Calculated properties

Q: What does ωB97X-D3(BJ) give for the reactant complex of the gas-phase abstraction Ni(tmeda)Cl2 + NH2 → Ni(CH3N(CH3)CH2CHN(CH3)CH3)Cl2 + NH3 (doublet; tmeda: tetramethylethylenediamine) (remark: spin-contaminated)?
A: The molar entropy at 298 K and 1 bar referenced to the isolated reactants is -161.6 J/(mol K), the d(Ni–N) of the additional bond between the reactants is 2.02 angstrom, the Ni-N MBO (additional reactant–reactant bond) is 0.52, the d(Cl–N) of the additional bond between the reactants is 2.60 angstrom, the Cl-N MBO (additional reactant–reactant bond) is 0.23 and the Hirshfeld group charge Q of the atoms originating from the first reactant is -0.02 e.

Task: estimate the ωB97X-D3(BJ) result for an intermediate in the gas-phase ligand-exchange reaction Ni(C2H5)Cl + Zn(C2H5)2 → Ni(C2H5)2 + Zn(C2H5)Cl (singlet state, after bond formation but before bond cleavage).
Answer: molar entropy at 298 K and 1 bar referenced to the isolated reactants -187.3 J/(mol K), d(Ni–Zn) of the additional bond between the reactants 2.40 angstrom, Ni-Zn MBO (additional reactant–reactant bond) 0.23 and Hirshfeld group charge Q of the atoms originating from the first reactant -0.15 e

Q: What does ωB97X-D3(BJ) give for the product complex of the gas-phase ligand exchange Rh(acac)(cod) + SiCl4 → Rh(cod)Cl + SiCl3OC(CH3)(CHC(CH3)(O)) (singlet; acac: acetylacetonate, cod: 1,5-cyclooctadiene)?
A: The molar entropy at 298 K and 1 bar referenced to the isolated reactants is -179.6 J/(mol K), the d(Rh–Cl) of the additional bond between the reactants is 2.40 angstrom, the Rh-Cl MBO (additional reactant–reactant bond) is 0.48 and the Hirshfeld group charge Q of the atoms originating from the first reactant is 0.37 e.

Task: estimate the ωB97X-D3(BJ) result for the reactant complex of the gas-phase reaction Mo(cyclo[CH2CHCHCHCHCHCH])(CO)2 + Si(CH3)(OSiH3)3 → Mo(cyclo[CH2CHCHCHCHCHCH])(Si(OSiH3)3)(CH3)(CO)2 (singlet; second reactant: a molecular model of a methyl; surface modeled: a low-k organosilicate).
Answer: molar entropy at 298 K and 1 bar referenced to the isolated reactants -211.0 J/(mol K), d(Mo–Si) of the additional bond between the reactants 2.49 angstrom, Mo-Si MBO (additional reactant–reactant bond) 0.73, d(Mo–H) of the additional bond between the reactants 1.73 angstrom, Mo-H MBO (additional reactant–reactant bond) 0.54 and d(C–Si) of the additional bond between the reactants 2.67 angstrom